DFT results

Crystal & Space group & Method & Calculated band gap E$_{g}$ [eV] \\
\hline
trigonal Li$_{3}$LaSb$_{2}$ & P$\bar{3}$m1, trigonal & HSE06 with spin-orbit coupling & 0.24 \\